{"formula": "ZnO (space group P6_3mc) doped with 8.8×10²⁰ cm⁻³ of Ce replacing 2.08% of the Zn atoms", "case": "periodic array of neutral dopants, at the undoped r2SCAN lattice, site symmetry m, no spin-orbit coupling", "xc": "TASK on r2SCAN geometries", "remark": "the same calculation in HSE06 missed its lab check; another form is close in energy, and other methods may prefer it; the relaxation didn't fully converge", "theoretical Δ(EC − EV) on doping for the host-like band edges [eV]": 0.011}
{"formula": "iron-doped 2H-MoSe2 (P63/mmc) at a doping level of 6.7×10²⁰ atoms/cm³ (4.17% Mo-site substitution)", "case": "bulk layered crystal, periodic array of neutral dopants, at the undoped r2SCAN+rVV10 lattice, site symmetry mm2, no spin-orbit coupling", "xc": "LAK on r2SCAN+rVV10 geometries", "remark": "not checked against measurements; another form is close in energy, and other methods may prefer it; other states lie between the host-like edges", "theoretical Δ(EC − EV) on doping for the host-like band edges [eV]": -0.017}
{"formula": "InAlP2 in the P-4m2 structure with 6.25% substitution of In by Sn (6.8×10²⁰ cm⁻³)", "case": "ordered alloy, periodic array of neutral dopants, at the undoped r2SCAN lattice, no spin-orbit coupling", "xc": "TASK on r2SCAN geometries", "remark": "not checked against measurements; the band edge that is followed isn't the host's outermost in this method; its carriers are neither clearly free nor bound", "theoretical Δ(EC − EV) on doping for the host-like band edges [eV]": -0.038}
{"formula": "InAs (F-43m) with a substitutional nitrogen concentration of 1.1×10²¹ cm⁻³ (6.25% of the arsenic sublattice)", "case": "periodic array of neutral dopants, at the undoped r2SCAN+rVV10 lattice, no spin-orbit coupling", "xc": "LAK on r2SCAN geometries", "remark": "the same calculation in HSE06 missed its lab check", "theoretical Δ(EC − EV) on doping for the host-like band edges [eV]": -0.507}
{"formula": "Zr-doped InGaZnO4 (R3m, 4% of Zn sites, 4.9×10²⁰ cm⁻³)", "case": "crystal with Ga and Zn in separate layers, periodic array of neutral dopants, at the undoped r2SCAN lattice, no spin-orbit coupling", "xc": "LAK on r2SCAN geometries", "remark": "the same calculation in HSE06 missed its lab check", "theoretical Δ(EC − EV) on doping for the host-like band edges [eV]": 0.013}
{"formula": "ZnO (space group P6_3mc) doped with 5.9×10²⁰ cm⁻³ of P replacing 1.39% of the Zn atoms", "case": "periodic array of neutral dopants, at the undoped r2SCAN lattice, site symmetry 3m, no spin-orbit coupling", "xc": "LAK on r2SCAN geometries", "remark": "the same calculation in HSE06 missed its lab check", "theoretical Δ(EC − EV) on doping for the host-like band edges [eV]": -0.105}
{"formula": "Si (Fd-3m) with Ti on 0.781% of the Si sites (3.9×10²⁰ cm⁻³)", "case": "periodic array of neutral dopants, at the undoped r2SCAN lattice, no spin-orbit coupling", "xc": "LAK on r2SCAN geometries", "remark": "the same calculation in HSE06 missed its lab check", "theoretical Δ(EC − EV) on doping for the host-like band edges [eV]": -0.071}
{"formula": "BP (F-43m) with Sn on 6.25% of the B sites (2.7×10²¹ cm⁻³)", "case": "periodic array of neutral dopants, at the undoped r2SCAN lattice, no spin-orbit coupling", "xc": "HSE06 on r2SCAN geometries", "remark": "this method missed its lab check", "theoretical Δ(EC − EV) on doping for the host-like band edges [eV]": -0.362}
{"formula": "CdTe (F-43m) with Na replacing 1.56% of the Cd atoms (2.3×10²⁰ cm⁻³)", "case": "periodic array of neutral dopants, at the undoped r2SCAN+rVV10 lattice, no spin-orbit coupling", "xc": "LAK on r2SCAN geometries", "remark": "the same calculation in HSE06 missed its lab check", "theoretical Δ(EC − EV) on doping for the host-like band edges [eV]": 0.013}
{"formula": "3C-SiC (F-43m) at a substitutional Zn doping level of 7.6×10²⁰/cm³ (1.56% of C sites)", "case": "periodic array of neutral dopants, at the undoped r2SCAN lattice, no spin-orbit coupling", "xc": "r2SCAN", "remark": "not checked against measurements", "theoretical Δ(EC − EV) on doping for the host-like band edges [eV]": 0.141}
{"formula": "diamond (Fd-3m) with Sn on 0.781% of the C sites (1.4×10²¹ cm⁻³)", "case": "periodic array of neutral dopants, at the undoped r2SCAN lattice, no spin-orbit coupling", "xc": "LAK on r2SCAN geometries", "remark": "the same calculation in HSE06 missed its lab check", "theoretical Δ(EC − EV) on doping for the host-like band edges [eV]": -0.484}
{"formula": "CdTe (F-43m) with Al replacing 6.25% of the Cd atoms (9.0×10²⁰ cm⁻³)", "case": "periodic array of neutral dopants, at the undoped r2SCAN+rVV10 lattice, no spin-orbit coupling", "xc": "HSE06 on r2SCAN geometries", "remark": "this method missed its lab check", "theoretical Δ(EC − EV) on doping for the host-like band edges [eV]": -0.076}
{"formula": "tellurium-doped 2H-MoSe2 (P63/mmc) at a doping level of 6.7×10²⁰ atoms/cm³ (2.08% Se-site substitution)", "case": "bulk layered crystal, periodic array of neutral dopants, at the undoped r2SCAN+rVV10 lattice, no spin-orbit coupling", "xc": "r2SCAN on r2SCAN+rVV10 geometries", "remark": "the same calculation in HSE06 missed its lab check", "theoretical Δ(EC − EV) on doping for the host-like band edges [eV]": -0.018}
{"formula": "GaAs (F-43m) with Hf replacing 1.56% of the Ga atoms (3.4×10²⁰ cm⁻³)", "case": "periodic array of neutral dopants, at the undoped r2SCAN lattice, no spin-orbit coupling", "xc": "TASK on r2SCAN geometries", "remark": "the same calculation in HSE06 missed its lab check", "theoretical Δ(EC − EV) on doping for the host-like band edges [eV]": 0.067}
{"formula": "4H-SiC:Ti (P63mc, 1.56% of Si sites, [Ti] = 7.6×10²⁰ cm⁻³)", "case": "periodic array of neutral dopants, site beside 4 C (quasi-cubic), at the undoped r2SCAN lattice, site symmetry 3m, no spin-orbit coupling", "xc": "TASK on r2SCAN geometries", "remark": "the same calculation in HSE06 missed its lab check; another form is close in energy, and other methods may prefer it", "theoretical Δ(EC − EV) on doping for the host-like band edges [eV]": -0.010}
{"formula": "AlSb (F-43m) with C on 3.12% of the Sb sites (5.4×10²⁰ cm⁻³)", "case": "periodic array of neutral dopants, at the undoped r2SCAN+rVV10 lattice, no spin-orbit coupling", "xc": "HSE06 on r2SCAN geometries", "remark": "this method missed its lab check", "theoretical Δ(EC − EV) on doping for the host-like band edges [eV]": -0.077}